DFT results

With DFT-r2SCAN, we obtain for interstitial Mn in MgZn7Se8 (F-43m) (an ordered alloy) (remark: a lower state may be missing) a number of unpaired electrons (q = +2) of 5, a number of unpaired electrons (q = +1) of 4, a local magnetic moment on the Mn atom in charge state +2, within its PAW sphere of 4.24 Bohr magnetons and a local magnetic moment on the Mn atom in charge state +1, within its PAW sphere of 3.84 Bohr magnetons.
With DFT-r2SCAN, we obtain for the Pt interstitial in ordered In<sub>0.25</sub>Al<sub>0.75</sub>P (P-43m, No. 215) (an ordered alloy) (remark: the spin is unsure; a lower state may be missing) a number of unpaired electrons (q = +2) of 0.0, a number of unpaired electrons (q = +1) of 1, a number of unpaired electrons (q = 0) of 0.0 and a local magnetic moment on the Pt atom in charge state +1, within its PAW sphere of 0.21 Bohr magnetons.